DFT results

Formula & System & Method & Remark & Shortest N-W distance [Å] & Bader charge of the N solute [e] & Expansion normal to the boundary, relative to the clean one [Å] \\
\hline
N at the Σ9 (114)[1-10] symmetric tilt grain boundary in bcc W & interstitial, 4.69 solute atoms per nm² & r2SCAN & the solute changed the boundary's structure & 2.04 & -1.54 & 0.15 \\